DFT results

Task: estimate the GGA-PBEsol result for CuAu-ordered GaAlN2 (uniaxially strained by -3% along [001], zero transverse strain).
Answer: average nearest-neighbour interatomic distance 1.890 angstrom, shortest N–neighbor distance in the first coordination shell 1.876 angstrom and maximum first-shell N–neighbour separation r_max 1.929 angstrom

Task: estimate the GGA-PBE result for tetragonal strontium zirconate [I4/mcm, #140] (in the BaZrO3 lattice).
Answer: average nearest-neighbour interatomic distance 2.254 angstrom and average of the 12 shortest interatomic distances from the Sr site 3.005 angstrom

Task: estimate the GGA-PBE result for monoclinic Cu2Al2SSe3 [C2, #5] (in the Cu2Ga2SSe3 lattice).
Answer: average nearest-neighbour interatomic distance 2.367 angstrom and average of the 4 shortest interatomic distances from the Al site 2.411 angstrom

Q: What does GGA-PBEsol give for hexagonal MoRe6Co [P-6m2, #187] (+3% (11-20) biaxial strain, out-of-plane dimension fixed)?
A: The average nearest-neighbour interatomic distance is 2.694 angstrom, the shortest Mo–neighbor distance in the first coordination shell is 2.724 angstrom and the maximum first-shell Mo–neighbour separation r_max is 2.797 angstrom.

Task: estimate the DFT-LDA result for orthorhombic HfTaSi4 [Pmma, #51] (in the TiTaSi4 lattice).
Answer: average nearest-neighbour interatomic distance 2.480 angstrom and average of the 10 shortest interatomic distances from the Hf site 2.669 angstrom

Task: estimate the GGA-PBE result for In3Ga2P5 [I-4m2] (+2.4% uniaxial strain along [100], other dimensions held).
Answer: average nearest-neighbour interatomic distance 2.503 angstrom, shortest P–neighbor distance in the first coordination shell 2.433 angstrom and maximum first-shell P–neighbour separation r_max 2.586 angstrom

Task: estimate the GGA-PBEsol result for trigonal MgCdZn2S4 [P3m1, #156] (+1% (0001) biaxial strain, out-of-plane dimension fixed).
Answer: average nearest-neighbour interatomic distance 2.387 angstrom, shortest S–neighbor distance in the first coordination shell 2.329 angstrom and maximum first-shell S–neighbour separation r_max 2.528 angstrom

Q: What does DFT-LDA give for an atomically thin sheet of SrSnF2I2 (in the CaSnF2I2 lattice)?
A: The average nearest-neighbour interatomic distance is 2.704 angstrom, the thickness d from the bottommost to the topmost atom is 6.181 angstrom and the average of the 4 shortest interatomic distances from the Sr site is 2.422 angstrom.

Task: estimate the GGA-PBE result for trigonal TiSiC2 [P3m1, #156] (in the HfSiC2 lattice).
Answer: average nearest-neighbour interatomic distance 2.024 angstrom and average of the 4 shortest interatomic distances from the Ti site 2.092 angstrom

Task: estimate the GGA-PBE result for orthorhombic sodium tantalate [Amm2, #38] (remark: doubtful).
Answer: average nearest-neighbour interatomic distance 2.097 angstrom

Q: What does GGA-PBE give for hexagonal LiCo6P4 [P-6m2, #187] (+4.5% (10-10) biaxial strain, out-of-plane dimension fixed)?
A: The average nearest-neighbour interatomic distance is 2.303 angstrom, the shortest P–neighbor distance in the first coordination shell is 2.205 angstrom and the maximum first-shell P–neighbour separation r_max is 2.404 angstrom.

Q: What does GGA-PBEsol give for monoclinic Sc4GaAl3N8 [Pm, #6] (uniaxially strained by +2% along [100], zero transverse strain)?
A: The average nearest-neighbour interatomic distance is 2.083 angstrom, the shortest Al–neighbor distance in the first coordination shell is 1.985 angstrom and the maximum first-shell Al–neighbour separation r_max is 2.224 angstrom.

Task: estimate the GGA-PBE result for an atomically thin sheet of gallium(II) sulfide (in-plane uniaxial ε = +6%, ⊥ shortest lattice translation, other dimensions kept constant).
Answer: average nearest-neighbour interatomic distance 2.389 angstrom, thickness d from the bottommost to the topmost atom 4.564 angstrom, shortest S–neighbor distance in the first coordination shell 2.389 angstrom and maximum first-shell S–neighbour separation r_max 2.434 angstrom

Task: estimate the GGA-PBE result for orthorhombic Ta2WGe6 [C222, #21] (uniaxially strained by -4.5% along [100], zero transverse strain).
Answer: average nearest-neighbour interatomic distance 2.637 angstrom, shortest W–neighbor distance in the first coordination shell 2.635 angstrom and maximum first-shell W–neighbour separation r_max 2.911 angstrom

Q: What does rev-vdW-DF2 give for an atomically thin sheet of GeSb2S4 (in the GeSb2Se4 lattice)?
A: The average nearest-neighbour interatomic distance is 2.689 angstrom, the thickness d from the bottommost to the topmost atom is 9.652 angstrom and the average distance from the S site to the atoms in its nearest-neighbour shell is 2.757 angstrom.

Task: estimate the GGA-PBEsol result for In2GeSiO7 [Cm] (-3% uniaxial strain along [100], other dimensions held).
Answer: average nearest-neighbour interatomic distance 1.757 angstrom, shortest In–neighbor distance in the first coordination shell 2.069 angstrom and maximum first-shell In–neighbour separation r_max 2.260 angstrom

Q: What does GGA-PBEsol give for tetragonal yttrium niobate [I41/a, #88] (in the YVO4 lattice)?
A: The average nearest-neighbour interatomic distance is 1.927 angstrom and the average of the 4 shortest interatomic distances from the Nb site is 1.861 angstrom.

Task: estimate the GGA-PBEsol result for trigonal GeSi3O8 [P321, #150] (+2% (0001) biaxial strain, out-of-plane dimension fixed).
Answer: average nearest-neighbour interatomic distance 1.638 angstrom and shortest O–neighbor distance in the first coordination shell 1.622 angstrom

Task: estimate the GGA-PBEsol result for rhombohedral ScInAlGaO6 [R3, #146] (-2.25% (0001) biaxial strain, out-of-plane dimension fixed).
Answer: average nearest-neighbour interatomic distance 1.920 angstrom, shortest Ga–neighbor distance in the first coordination shell 1.923 angstrom and maximum first-shell Ga–neighbour separation r_max 2.041 angstrom

Task: estimate the GGA-PBEsol result for hexagonal TaNbN2 [P-6, #174] (+3% (0001) biaxial strain, out-of-plane dimension fixed).
Answer: average nearest-neighbour interatomic distance 2.112 angstrom, shortest N–neighbor distance in the first coordination shell 2.069 angstrom and maximum first-shell N–neighbour separation r_max 2.205 angstrom

Q: What does PBE+D3(BJ) give for WP2 [I4/mmm] (on the lattice of WAs2)?
A: The average nearest-neighbour interatomic distance is 2.569 angstrom and the average of the 4 shortest interatomic distances from the P site is 2.569 angstrom.

Q: What does GGA-PBE give for Co2NBr [P3m1] (on the lattice of Co2NCl) (remark: doubtful)?
A: The average nearest-neighbour interatomic distance is 1.950 angstrom and the average of the 4 shortest interatomic distances from the Br site is 2.446 angstrom.

Task: estimate the GGA-PBE result for monoclinic Si5C4Ge [Cm, #8] (+6.75% [100]/[010] shear strain).
Answer: average nearest-neighbour interatomic distance 1.853 angstrom, shortest C–neighbor distance in the first coordination shell 1.590 angstrom and maximum first-shell C–neighbour separation r_max 2.021 angstrom

Task: estimate the r²SCAN result for tetragonal Hg2TeS [P4/mmm, #123] (in the Pb2TeS lattice).
Answer: average nearest-neighbour interatomic distance 3.140 angstrom and average of the 6 shortest interatomic distances from the Hg site 3.143 angstrom

Task: estimate the GGA-PBEsol result for tetragonal Ba2ZrPbO6 [P4/mmm, #123] (in the Ba2TiPbO6 lattice).
Answer: average nearest-neighbour interatomic distance 2.214 angstrom and average of the 6 shortest interatomic distances from the Zr site 2.038 angstrom

Task: estimate the GGA-PBEsol result for orthorhombic W2O3Se3 [Cmm2, #35] (in the W2O3S3 lattice).
Answer: average nearest-neighbour interatomic distance 2.014 angstrom and average distance from the Se site to the atoms in its nearest-neighbour shell 2.394 angstrom

Task: estimate the r²SCAN result for rhombohedral SnSi9 [R3m, #160] (in the GeSi9 lattice).
Answer: average nearest-neighbour interatomic distance 2.331 angstrom and average of the 4 shortest interatomic distances from the Sn site 2.482 angstrom

Q: What does GGA-PBEsol give for Ga2AlSb3 [P3m1] (+2% biaxial strain in the (10-10) plane, other dimensions held)?
A: The average nearest-neighbour interatomic distance is 2.675 angstrom, the shortest Sb–neighbor distance in the first coordination shell is 2.672 angstrom and the maximum first-shell Sb–neighbour separation r_max is 2.719 angstrom.

Q: What does rev-vdW-DF2 give for SbB3N4 [Pmm2] (on the lattice of AlB3N4)?
A: The average nearest-neighbour interatomic distance is 1.489 angstrom and the average of the 3 shortest interatomic distances from the Sb site is 1.822 angstrom.

Task: estimate the GGA-PBE result for cubic TaFeSb [F-43m, #216] (in the VFeSb lattice).
Answer: average nearest-neighbour interatomic distance 2.509 angstrom and average of the 4 shortest interatomic distances from the Ta site 2.509 angstrom

Q: What does GGA-PBE give for trigonal YSc2N3 [P-3m1, #164] (uniaxially strained by +2% along [0001], zero transverse strain)?
A: The average nearest-neighbour interatomic distance is 2.327 angstrom, the shortest Y–neighbor distance in the first coordination shell is 2.404 angstrom and the maximum first-shell Y–neighbour separation r_max is 2.404 angstrom.

Task: estimate the GGA-PBE result for MgCrO3 [Pm-3m] (on the lattice of MgVO3).
Answer: average nearest-neighbour interatomic distance 2.028 angstrom and average of the 6 shortest interatomic distances from the Cr site 1.873 angstrom